DFT results

- SiO<sub>2</sub>(0001) (α-quartz, initially bare, Si-O-Si terminated) after O → 2 Cl substitution at 2.8 sites/nm², 1.44 nm² cell: r2SCAN+rVV10 (remark: a rebuilt layer, which a real surface needn't reach; from a provisional projection) average Si-O back-bond ICOHP after surface modification (unbroken bonds, surface Si with 1 added Cl) -8.75 eV